Computed values

With SCAN, we obtain for ordered Sn0.25Ge0.125Si0.625 in P1 (remark: doubtful: it includes the strain energy of another functional's geometry) a formation energy referenced to the Cm phases of Sn3Si5 and Ge3Si5 of 25.58 meV/atom.